Calculated properties

- clean Mo(110) vs. amorphous SiO2 with 4.1 OH/nm², initial uptake of HfCl4 after the inhibitor butylphosphonic acid (100 Pa; a layer with a one-molecule gap in each cell wherever it stays), precursor pressure at the surface 10 Pa: transition-state theory on r2SCAN+rVV10 (no better than guessing on published processes) (remark: this method missed its lab check on sticking probabilities; first steps on ideal surfaces, not a film's selectivity; one patch of a glass that a learned potential made; the limits are for a further step that takes 1 s or no time; the slab has a lower form; this approach missed its lab check on selectivity; uptake on Mo(110) is rough; uptake on SiO2 may be too high) lower limit of the common logarithm of the Mo(110)-to-SiO2 uptake-rate ratio at 150 °C -27.6, lower limit of the common logarithm of the Mo(110)-to-SiO2 uptake-rate ratio at 250 °C -23.1, lower limit of the common logarithm of the Mo(110)-to-SiO2 uptake-rate ratio at 350 °C -20.0, upper limit of the common logarithm of the uptake rate on Mo(110) divided by that on SiO2, 150 °C -20.4, upper limit of the common logarithm of the uptake rate on Mo(110) divided by that on SiO2, 250 °C -17.3, upper limit of the common logarithm of the uptake rate on Mo(110) divided by that on SiO2, 350 °C -15.1